| formula | space group | system | method | remark | highest phonon wavenumber at q = 0 (without LO–TO splitting) [cm^-1] |
|---|---|---|---|---|---|
| Ir₃In₂Al | P4/mmm, tetragonal | +3.6% equibiaxial strain in (001) | PET-OMat-S (machine-learned potential) | without LO-TO splitting | 321 |
| Li₄Pd₄Ge | I4/mmm, tetragonal | - | HSE06 hybrid DFT | without LO-TO splitting | 435 |
| TiPd | Pmma | on the lattice of TiAg | r2SCAN meta-GGA | without LO-TO splitting | 185 |
| CuGa₂AsS₂ | I-4m2, tetragonal | uniaxial strain ε = +1% along [100] | HSE06 hybrid DFT | without LO-TO splitting | 349 |
| IrPS | P2₁3, cubic | +3.6% axial strain along [001] at fixed cross-section | SevenNet-0 (machine-learned potential) | without LO-TO splitting | 350 |
| Cu2Al | C2/m | - | DFT (PBEsol) | without LO-TO splitting | 334 |
| ThTeF₂ | Pmmn, orthorhombic | uniaxial strain ε = -2.4% along [001] | Hartree-Fock | without LO-TO splitting | 390 |
| ZrSHCl | R3m, rhombohedral | uniaxial strain ε = -2.4% along [1-100] | r2SCAN+D3(BJ) | without LO-TO splitting | 1437 |
| Lu₂InGaN₄ | Amm2, orthorhombic | - | r2SCAN+D3(BJ)-ATM | without LO-TO splitting | 622 |
| Ag4TiTe3S | Cm | - | DFT (PBEsol) | without LO-TO splitting | 366 |
| NaHgBiBr₃Cl₃ | P1, triclinic | - | DFT (PBEsol) | without LO-TO splitting | 241 |
| InAl₄SbAs₄ | Imm2, orthorhombic | +1.5% equibiaxial strain in (001) | DFT (PBEsol) | without LO-TO splitting | 354 |
| VRuNi2 | P4/mmm | - | MACE-MPA-0 (machine-learned potential) | without LO-TO splitting | 233 |
| KInSe₂ | P-3m1, trigonal | keeping the KScSe₂ lattice | DFT (PBEsol) | without LO-TO splitting | 205 |
| V₆Pd₂CuAu | Amm2, orthorhombic | -3% axial strain along [001] at fixed cross-section | r2SCAN meta-GGA | without LO-TO splitting | 331 |
| WMoSiGe₃ | Cm, monoclinic | - | DFT (PBEsol) | without LO-TO splitting | 349 |